{"compound": "NiSn2P3", "space_group": "Cm", "method": "r2SCAN", "density of electronic states g(E) within roughly 0.4 eV on either side of the Fermi level [states/eV per atom]": 0.276}
{"compound": "Sr3Fe2SnS9", "space_group": "P-3m1", "method": "PBEsol", "density of electronic states g(E) within roughly 0.4 eV on either side of the Fermi level [states/eV per atom]": 0.641, "spin polarization ratio near the Fermi energy [%]": -11.27, "largest local magnetic moment (spin contribution) [Bohr magnetons]": 2.121}